DFT results

When Ir$_{3}$Y$_{5}$ (P6$_{3}$/mcm, no. 193) (r2SCAN-relaxed structure) is calculated with HSE06 + Boltzmann transport with a constant mean free path (remark: the same calculation in r2SCAN missed its lab check; the structure isn't fully relaxed; the mean Hall coefficient's sign depends on the scattering that is assumed), the apparent carrier density from the size of the mean Hall coefficient at 295 K is 1.98 ×10²² cm⁻³ and the Hall mobility at 295 K per nm of mean free path is 0.995 cm²/(V s).

When the reaction [C4H9O3P]H* + Hf(MeCp)2Me(OMe) → [C4H9O3P]Hf(MeCp)2(OMe)* + CH4 (Hf(MeCp)2Me(OMe) = methoxo(methyl)bis(methylcyclopentadienyl)hafnium) at a full inhibitor layer of butylphosphonic acid (bound by BuPO3H2 + OH* → PC4H10O3* + H2O; 3.3 per nm²), less one molecule per cell, on a-HfO$_{2}$ (6.7 OH/nm²) (1.19 nm² supercell, gas pressure 10 Pa) is calculated with transition-state theory on rev-vdW-DF2//r2SCAN+rVV10 (remark: not checked against measurements; an unconfirmed saddle; one patch of a glass that a learned potential made; with estimated vibrations), the log10 of the net rate per site in s⁻¹, ignoring competing reactions (150 °C) is -2.3, the log10 of the net rate per site in s⁻¹, ignoring competing reactions (250 °C) is -2.1 and the log10 of the net rate per site in s⁻¹, ignoring competing reactions (350 °C) is -2.0.

When the gas-phase pre-insertion complex of WO$_{2}$Cl$_{2}$ and SiF$_{2}$ leading to WO$_{2}$(SiClF$_{2}$)Cl (in the singlet electronic state) is calculated with ωB97X-D3(BJ), the W-Cl distance (bond that the reaction breaks) is 2.24 Å, the W-Cl Mayer bond order (bond that the reaction breaks) is 1.18, the W-Si distance (bond that the reaction forms) is 3.06 Å, the W-Si Mayer bond order (bond that the reaction forms) is 0.12, the Si-Cl distance (bond that the reaction forms) is 4.03 Å and the Si-Cl Mayer bond order (bond that the reaction forms) is 0.00.

When the S-Cl pair ($\mathrm{S_{Si}}$–$\mathrm{Cl_{i}}$) in silicon-I (charge +1, Cs symmetry, local vibrational mode: the only one, mainly a stretch of Si-Cl) is calculated with r²SCAN, the harmonic wavenumber is 574 cm-1, the harmonic wavenumber (64-site cell, one k-point) is 569 cm-1, the harmonic wavenumber (³⁷Cl in place of ³⁵Cl at the defect's Cl) is 566 cm-1, the harmonic wavenumber (³⁴S in place of ³²S at the defect's S) is 574 cm-1 and the harmonic wavenumber (³⁰Si in place of ²⁸Si at a Si 2.04 Å from the defect's Cl) is 566 cm-1.

When the reaction Si-N + HBr → Si-Br + H-N of one molecule with one Si-N bond in Si$_{2}$N$_{2}$O glass (for one 1.87 Å Si–N linkage singled out for a low-lying reaction product, its attacked Si joined to 1 O and 3 N and its outgoing N bridging 3 Si at 89° and 153° to the linkage) is calculated with r2SCAN+rVV10 (remark: not checked against measurements; a learned potential made the glass), the energy of the molecule beside the bond before it reacts (relative to the free gas and the empty glass) is 0.42 eV.

We ran r2SCAN+rVV10 on monoclinic (P21/c) Hf0.5Zr0.5O2 with Ti on 6.25% of the cation sites (stress-free, one quasi-random Hf15Zr15Ti2O64 cell) and found that its effective coordination number of O is 3.4 and its mean bond length of O is 2.124 Å.

We ran RPBE//rev-vdW-DF2 on CH$_{3}$CH$_{2}$C on Ru(10$\bar{1}$1) (remark: the same calculation in rev-vdW-DF2 missed its lab check) and found that its formation energy (against CH4(g) and H2(g)) is 2.03 eV.

When SiHOC(CH$_{3}$)(CHC(CH$_{3}$)(O))* → acac* + SiH* on the Si-terminated PtSi(011) surface (b < a < c) (acac: acetylacetonate) is calculated with optB88-vdW//rev-vdW-DF2 (remark: not checked against measurements), the reaction energy (each species adsorbed separately) is 0.63 eV.

We ran rev-vdW-DF2 on SiF$_{2}$CH$_{3}$* → CH$_{3}$* + SiF$_{2}$* on Si-terminated C54-TiSi$_{2}$(111) (remark: this method missed its lab check) and found that its activation barrier from the adsorbed reactant is 0.74 eV.

We ran r²SCAN on an In atom (bonded to 6 O; 3.85 Å from the defect) at interstitial H (charge -1; as a hydroxyl; nearest metals Zn at 2.3 Å, In at 2.5 Å, In at 2.6 Å, In at 2.8 Å and In at 2.8 Å) in amorphous In-Zn oxide (In:Zn = 1:1) (remark: such values missed their lab check, which had only other elements; a learned potential made the glass; metals trap two of the electrons, and in HSE06 such forms are almost never as stable as charge +1; includes a lasting rearrangement of the glass) and found that its quadrupole coupling C_Q of ¹¹⁵In is 101 MHz and its field-gradient asymmetry η is 0.54.

When CCOH(ads) → CCO(ads) + H(ads) on the Rh(211) surface is calculated with harmonic transition-state theory on r2SCAN+rVV10//rev-vdW-DF2 (remark: the same calculation in rev-vdW-DF2 missed its lab check on barriers; the slab's lower magnetic state isn't used), the log10 of the forward rate constant in s⁻¹ (200 °C) is 2.8, the log10 of the forward rate constant in s⁻¹ (300 °C) is 4.7, the log10 of the forward rate constant in s⁻¹ (400 °C) is 6.0 and the log10 of the backward rate constant in s⁻¹ (300 °C, per site at unit coverages) is 1.3.

We ran DD-PBE0 on HSE06 geometries on Li on Zn's site next to a vacancy of Zn in wurtzite ZnO (P63mc) (charge -2, spin 1/2, about C1 symmetry, nucleus: O with 4 Zn at 1.97 to 1.99 Å, 3.01 Å from the atom with the most spin) and found that its isotropic ¹⁷O hyperfine coupling a is -3.46 MHz, its axial ¹⁷O hyperfine coupling b (A∥ = a + 2b) is -3.97 MHz, its quadrupole coupling eQVzz/h of ¹⁷O is 0.24 MHz and its net spin on the atom (in its Voronoi cell) is 0.020 electrons.

When gaseous Rh(C5Me5)(C2H4)⁻ (doublet, anion of: (ethylene)(pentamethylcyclopentadienyl)rhodium) is calculated with ωB97X-D3(BJ), the shortest Rh-C distance (center to ligand) is 2.071 Å, the longest Rh-C distance (center to ligand) is 2.294 Å and the C2H4-Rh-C5Me5 angle is 162 degrees.

When tricarbonyl(trimethylenemethane)ruthenium adsorbed on a full inhibitor layer of pivalic acid (bound by tBuCOOH + OH* → C5H9O2* + H2O; 0.7 per nm²) on methylated amorphous SiO$_{2}$ with 2.8 Si-CH$_{3}$/nm² and 1.4 OH/nm² (model of SiOCH) (1.45 nm² supercell, gas pressure 10 Pa) is calculated with transition-state theory on ωB97M-V//r2SCAN+rVV10 (remark: not checked against measurements; one patch of a glass that a learned potential made; the slab may have a lower form; with estimated vibrations), the log10 of the equilibrium fractional coverage by the intact molecule, ignoring reactions (250 °C) is -8.8.

When thermal ALD of IrAl on Al/Ir-terminated IrAl(110) from Ir(CH2CHCH2)3, then Al(N(CH3)2)3, then H2 (doses: 10 Pa for 2 s then 100 Pa for 10 s then 100 Pa for 10 s, with 5 s purges) is calculated with a mean-field microkinetic model on rev-vdW-DF2 (worse than guessing on published processes) (remark: this model missed its lab check; the model has no sink for the precursor's carbon, so any that stays limits growth; no growth of IrAl, with solid AlN favoured; that may be false, as this functional puts deposition too far uphill), the net Al growth per cycle (100 °C) is 0.00 atoms/nm² and the net Ir growth per cycle (100 °C) is 0.00 atoms/nm².

We ran HSE on palladium adatom on free-standing single-layer 1T-SnS$_{2}$ (remark: such values missed their lab check) and found that its transition level above valence band (+2/+1) is 0.38 eV, its transition level below conduction band (+2/+1) is 2.15 eV, its transition level relative to the vacuum level (+2/+1) is -7.07 eV, its transition level above valence band (+1/0) is 0.91 eV, its transition level below conduction band (+1/0) is 1.62 eV and its transition level relative to the vacuum level (+1/0) is -6.54 eV.

We ran harmonic transition-state theory on r2SCAN+rVV10//rev-vdW-DF2 on the elementary step Al(N(CH$_{3}$)$_{2}$)2(Me-amd)* → Al(N(CH$_{3}$)$_{2}$)(Me-amd)* + N(CH$_{3}$)$_{2}$* over Al$_{3}$Sc(111) with mixed Al/Sc termination (Me-amd: N,N'-dimethylacetamidinate) (remark: the same calculation in rev-vdW-DF2 missed its lab check on barriers; the barrier may be too low, as DFT didn't follow the whole path) and found that its log10 of the forward rate constant in s⁻¹ (200 °C) is 8.7, its log10 of the forward rate constant in s⁻¹ (300 °C) is 9.4, its log10 of the forward rate constant in s⁻¹ (400 °C) is 9.9, its log10 of the backward rate constant in s⁻¹ (300 °C, per site at unit coverages) is 4.0 and its log10 of the reaction probability per collision from the gas (300 °C) is 0.0.

When Ni(acac)2 adsorbed on Ni/Si-terminated NiSi(111) precovered with 1.3 acac per nm² (1.54 nm² cell, acac: acetylacetonate) is calculated with rev-vdW-DF2 (remark: this method missed its lab check on clean surfaces; it binds differently on the clean surface), the change in adsorption energy from the clean surface (positive if weaker) is 0.70 eV.

When the wet-etch reaction in which aqueous OH⁻ breaks the Si-Si bond of silicon modeled as a Si(SiH$_{3}$)(OH)F-SiH$_{3}$ cluster (1 M etchant, 3 more waters treated explicitly, associative channel) is calculated with ωB97M-V/SMD//B3LYP-D4 (remark: this method missed its lab check), the Gibbs energy of the reactant complex relative to the separated reactants (25 °C) is -25.3 kJ/mol, the Gibbs energy of the first transition state relative to the separated reactants (Si-O forms and 2 H transfers, 25 °C) is 17.5 kJ/mol, the Gibbs energy of the first intermediate relative to the separated reactants (adduct, 25 °C) is -27.8 kJ/mol, the Gibbs energy of the second transition state relative to the separated reactants (Si-Si breaks, 25 °C) is -11.7 kJ/mol, the Gibbs energy of the second intermediate relative to the separated reactants (with the bond broken and a new group on the center, 25 °C) is -28.4 kJ/mol and the Gibbs energy of the third transition state relative to the separated reactants (H transfer, 25 °C) is -27.9 kJ/mol.

When polar orthorhombic (Pca21) HfO2 with Mo on 12.5% of the cation sites and compensating vacancies on 6.25% of the cation sites (stress-free, one quasi-random Hf26Mo4O64 cell) is calculated with LDA (remark: not checked against measurements), the mean optical permittivity is 5.51.

We ran PBEsol + Landauer transport on the Σ3 (110) twist grain boundary in CsCl-type NiAl (remark: the same calculation in r2SCAN missed its lab check on pure metals' clean boundaries) and found that its specific resistance is 0.443 fΩ m², its mean electron reflection probability is 31.4 % and its Landauer conductance per area is 0.7086 ×10¹⁵ S/m².

We ran r²SCAN on an In atom (neighbours O at 2.11, 2.19, 2.24, 2.26 and 2.27 Å; H at 1.86 Å; nearest metal In at 3.26 Å; 1.86 Å from the defect) at interstitial H (charge -1; as H on metal; nearest metals In at 1.9 Å, In at 2.0 Å, Zn at 3.1 Å, Zn at 3.3 Å and Zn at 3.5 Å) in amorphous In-Ga-Zn oxide (In:Ga:Zn = 2:1:2) (remark: not checked against measurements; a learned potential made the glass; usually not the lowest form at this charge; includes a lasting rearrangement of the glass; without the cell's charged background, about 0.2 eV higher per unit of positive charge; with the core hole its sign may differ) and found that its initial-state In 1s binding-energy shift (relative to its element's mean in the defect-free film) is 0.11 eV and its initial-state In 1s binding-energy shift (relative to the same atom without the defect) is -0.13 eV.

When an O vacancy with 2 N in place of 2 O beside it near the interface of amorphous Al2O3 on bixbyite In2O3(001) (at a depth of 0.0 Å from interface 1 in bixbyite In$_{2}$O$_{3}$) is calculated with HSE (remark: one site in one model; this method missed its lab check), the isotropic N-14 hyperfine coupling of the atom with the most spin (charge state +3) is 15.4 MHz.

When the gas-phase dissociation SnMe(CF3) → Sn(CF3) + CH3 is calculated with ωB97M-V//ωB97X-D3(BJ) (remark: not checked against measurements), the bond dissociation energy at 0 K is 2.43 eV.

We ran GGA-PBEsol on Zr solute atom in the [001]-tilt Σ5 (210) symmetric grain boundary of bcc Mo (1 solute atom per 0.89 nm²) (remark: only its sign in r2SCAN was checked against measurements) and found that its Rice-Wang change in the work of separation per solute atom (negative if embrittling) (solute at its most stable site on either fracture surface) is -0.61 eV.

When an ordered monolayer of the thiol C11H22S (R-SH → RS* + ½ H2, R = undec-10-enyl) on bare W(110) (4.72 molecules per nm², 1 per cell) is calculated with rev-vdW-DF2 (remark: not checked against measurements), the reaction energy per molecule (from the uncoated surface and the gas, negative if favourable) is -3.24 eV, the reaction energy per area (from the uncoated surface and the gas, negative if favourable) is -15.3 eV/nm² and the work function of the uncoated surface is 5.07 eV.

We ran optB86b-vdW on r2SCAN geometries on Mn replacing Si (MnSi) in tantalum disilicide (P6$_{2}$22, no. 180) (Δμ$_{i}$ ≤ 0 and vacancy E$_{f}$ ≥ 0 as the only bounds on the rich limits, no limits from other compounds) (remark: not checked against measurements) and found that its solution energy (Ta-rich, Mn from bulk Mn) is 0.45 eV and its solution energy (Si-rich, Mn from bulk Mn) is 1.13 eV.

We ran LDA on rutile TiO$_{2}$ (C2/c film in (111) orientation, epitaxial strain η = +2%, ideal rutile axes labeled so that a ≤ b) (remark: not checked against measurements; functionals give different space groups) and found that its lattice constant a is 4.615 Å, its lattice constant b is 4.615 Å, its lattice constant c is 2.917 Å, its volume per formula unit is 31.05 Å³ and its largest deviation of a cell angle from 90° is 1.3 degrees.

We ran r²SCAN on the antipolar Pbca phase of HfO$_{2}$ with Mg substituted on 3.12% of the cation sites and 1.56% of the O sites vacant for charge compensation (film constrained in plane to the (001) net of the polar phase, biaxially strained by -1%, own lowest-energy orientation, alloy modeled by one Hf$_{31}$MgO$_{63}$ SQS) (remark: not checked against measurements) and found that its energy relative to the polar Pca21 film is -18.7 meV per formula unit.

When a Zn atom (neighbours O at 1.89, 1.92 and 1.97 Å; nearest metal Ga at 2.91 Å; 2.0 Å from the defect) at an O vacancy holding one H (charge 0; as H on metal; the missing O was bonded to 2 Ga and 1 Zn; nearest metals Ga at 1.8 Å, Zn at 2.0 Å, Ga at 2.2 Å, Ga at 2.6 Å and Ga at 2.8 Å) in amorphous Ga-Zn oxide (Ga:Zn = 5:1) is calculated with HSE06 on r2SCAN geometries (remark: not checked against measurements; a learned potential made the glass; the isotropic part lacks core polarization; this form is never the stable one in HSE06), the isotropic ⁶⁷Zn hyperfine coupling is 135 MHz, the principal ⁶⁷Zn hyperfine value (smallest in size) is 127 MHz, the principal ⁶⁷Zn hyperfine value (middle in size) is 128 MHz and the principal ⁶⁷Zn hyperfine value (largest in size) is 149 MHz.

When an O atom (bonded to 1 In, 1 Ga and 1 Zn; 3.10 Å from the defect) at an O vacancy (charge +2; the missing O was bonded to 2 In and 2 Zn; nearest metals In at 2.0 Å, Zn at 2.4 Å, In at 2.5 Å, Zn at 3.2 Å and Zn at 3.3 Å) in amorphous 1:1:2 indium-gallium-zinc oxide is calculated with r²SCAN (remark: such values missed their lab check; a learned potential made the glass; includes a lasting rearrangement of the glass), the quadrupole coupling C_Q of ¹⁷O is 4.75 MHz and the field-gradient asymmetry η is 0.08.

When the product complex of the gas-phase reaction C6H5NH2 + Si(OH)3(Si(OH)3) → SiH(OH)3 + Si(OH)3(NHC6H5) (singlet; second reactant: a molecular model of an oxygen vacancy, which is an Si-Si bond; surface modeled: silica) is calculated with ωB97X-D3(BJ), the Si-N distance (bond that the reaction forms) is 1.72 Å and the Si-N Mayer bond order (bond that the reaction forms) is 1.10.